* indium manganese gallium chloride InMnGaCl$_{6}$ in P312, #149, AFM stacking of FM (10-11) layers: PBEsol D$_{calc}$ 3.153 g/cc, mean nearest-neighbor separation 2.476 Å
* intermetallic FeCo$_{2}$Rh in I-4m2, #119: PBEsol D$_{calc}$ 10.02 g/cc, mean nearest-neighbor separation 2.527 Å, lattice parameter along the a axis 3.574 Å, lattice parameter c 7.176 Å, mean Co-site bond distance (CN = 12) 2.530 Å
* intermetallic Fe$_{4}$Ni$_{2}$CdGa in P-4m2, #115: r2SCAN D$_{calc}$ 8.613 g/cc, mean nearest-neighbor separation 2.507 Å, lattice parameter along the a axis 4.116 Å, lattice parameter c 5.950 Å, mean Cd-site bond distance (CN = 8) 2.596 Å
* Sr6AgPt in P-3: r2SCAN D$_{calc}$ 3.804 g/cc, mean nearest-neighbor separation 3.064 Å, lattice parameter along the a axis 7.583 Å, lattice parameter c 21.79 Å
* intermetallic Ta$_{5}$WCr$_{4}$ in P4/mmm, #123: r2SCAN D$_{calc}$ 14.24 g/cc, mean nearest-neighbor separation 2.686 Å, lattice parameter along the a axis 3.115 Å, lattice parameter c 15.59 Å, mean Cr-site bond distance (CN = 8) 2.682 Å
* Zr2Sn in I4/mmm: r2SCAN D$_{calc}$ 7.297 g/cc, mean nearest-neighbor separation 2.939 Å, lattice parameter along the a axis 4.118 Å, lattice parameter c 16.16 Å, minimum Sn–neighbor distance d$_{min}$ 2.953 Å
* lead chromium fluoride PbCrF$_{6}$ in R-3m, #166: r2SCAN D$_{calc}$ 6.078 g/cc, mean nearest-neighbor separation 1.937 Å, lattice parameter along the a axis 7.155 Å, lattice parameter c 6.898 Å, mean Pb-site bond distance (CN = 12) 2.717 Å
* SnTi$_{2}$SSe$_{5}$ in P3m1, #156: r²SCAN+rVV10 D$_{calc}$ 5.107 g/cc, mean nearest-neighbor separation 2.578 Å, lattice parameter along the a axis 3.635 Å, lattice parameter c 18.23 Å, mean Sn-site bond distance (CN = 6) 2.663 Å